Computed values

Formula  System  Method  Remark  Result
solid La2(C4H14NSi2)6 (C4H14NSi2 has SMILES C[SiH](C)[N-][SiH](C)C)  molecular crystal, space group P-1, 2 formula units per primitive cell  r2SCAN-D4//rev-vdW-DF2  the same calculation in rev-vdW-DF2 missed its lab check on differences between like compounds; melting and decomposition are ignored; this method overstates metal-organics' vapor pressures, on average over tenfold  decimal logarithm of the saturated vapour pressure in Pa at 25 °C -4.1; decimal logarithm of the saturated vapour pressure in Pa at 125 °C 2.5; decimal logarithm of the saturated vapour pressure in Pa at 175 °C 4.8; decimal logarithm of the saturated vapour pressure in Pa at 225 °C 6.5; sublimation temperature at 1 Torr vapor pressure 390 K
solid In2(C2H7N2)2(Me)4 (C2H7N2 has SMILES CN(C)[NH-])  molecular crystal, space group P-1, 1 formula unit per primitive cell, hypothetical packing copied from the Ga analogue  rev-vdW-DF2  this method missed its lab check on differences between like compounds; melting and decomposition are ignored; this method overstates metal-organics' vapor pressures, on average over tenfold; the real compound may be bridged, and far less volatile; this functional's sublimation energies depend on the pseudopotentials  decimal logarithm of the saturated vapour pressure in Pa at 0 °C -1.1; decimal logarithm of the saturated vapour pressure in Pa at 25 °C 0.4; decimal logarithm of the saturated vapour pressure in Pa at 50 °C 1.7; decimal logarithm of the saturated vapour pressure in Pa at 100 °C 3.8; sublimation temperature at 1 Torr vapor pressure 331 K
Hf(C₅H₅)₂Cl₂ in solid form  molecular crystal, space group P-1, 4 formula units per primitive cell, hypothetical packing copied from the Zr analogue  r2SCAN-D4//rev-vdW-DF2  the same calculation in rev-vdW-DF2 missed its lab check on differences between like compounds; melting and decomposition are ignored; this method overstates metal-organics' vapor pressures, on average over tenfold  decimal logarithm of the saturated vapour pressure in Pa at 25 °C -0.4; decimal logarithm of the saturated vapour pressure in Pa at 100 °C 2.8; decimal logarithm of the saturated vapour pressure in Pa at 150 °C 4.3; decimal logarithm of the saturated vapour pressure in Pa at 200 °C 5.5; sublimation temperature at 1 Torr vapor pressure 354 K
solid C13H36Si4 (SMILES C[Si](C)(C)C([Si](C)(C)C)([Si](C)(C)C)[Si](C)(C)C)  molecular crystal, space group P213, 4 formula units per primitive cell  r2SCAN-D4//rev-vdW-DF2  the same calculation in rev-vdW-DF2 missed its lab check on differences between like compounds; melting and decomposition are ignored  decimal logarithm of the saturated vapour pressure in Pa at 25 °C -0.4; decimal logarithm of the saturated vapour pressure in Pa at 75 °C 1.9; decimal logarithm of the saturated vapour pressure in Pa at 125 °C 3.6; decimal logarithm of the saturated vapour pressure in Pa at 175 °C 4.9; sublimation temperature at 1 Torr vapor pressure 355 K
Mo₂O₂Cl₈ in solid form  molecular crystal, space group P-1, 1 formula unit per primitive cell  r2SCAN-D4//rev-vdW-DF2  the same calculation in rev-vdW-DF2 missed its lab check on differences between like compounds; melting and decomposition are ignored  decimal logarithm of the saturated vapour pressure in Pa at -25 °C 1.7; decimal logarithm of the saturated vapour pressure in Pa at 25 °C 3.9; decimal logarithm of the saturated vapour pressure in Pa at 75 °C 5.4; sublimation temperature at 1 Torr vapor pressure 257 K
solid Ga2(NMe2)4(Me)2  molecular crystal, space group P21/c, 4 formula units per primitive cell, an ordered model of a disordered crystal  r2SCAN+rVV10//rev-vdW-DF2  the same calculation in rev-vdW-DF2 missed its lab check on differences between like compounds; melting and decomposition are ignored  decimal logarithm of the saturated vapour pressure in Pa at 25 °C -2.0; decimal logarithm of the saturated vapour pressure in Pa at 75 °C 0.8; decimal logarithm of the saturated vapour pressure in Pa at 125 °C 2.9; sublimation temperature at 1 Torr vapor pressure 379 K
Mn(CO)₅H in solid form  molecular crystal, space group C2/c, 4 formula units per primitive cell  rev-vdW-DF2  this method missed its lab check on differences between like compounds; melting and decomposition are ignored; this method overstates metal-organics' vapor pressures, on average over tenfold; this functional's sublimation energies depend on the pseudopotentials  decimal logarithm of the saturated vapour pressure in Pa at -100 °C -1.6; decimal logarithm of the saturated vapour pressure in Pa at -50 °C 2.2; decimal logarithm of the saturated vapour pressure in Pa at 0 °C 4.5; decimal logarithm of the saturated vapour pressure in Pa at 25 °C 5.4; sublimation temperature at 1 Torr vapor pressure 222 K
Os₃(CO)₁₂ in solid form  molecular crystal, space group P21/c, 4 formula units per primitive cell  r2SCAN+rVV10//rev-vdW-DF2  the same calculation in rev-vdW-DF2 missed its lab check on differences between like compounds; melting and decomposition are ignored  decimal logarithm of the saturated vapour pressure in Pa at 25 °C -5.3; decimal logarithm of the saturated vapour pressure in Pa at 75 °C -1.8; decimal logarithm of the saturated vapour pressure in Pa at 125 °C 0.7; sublimation temperature at 1 Torr vapor pressure 432 K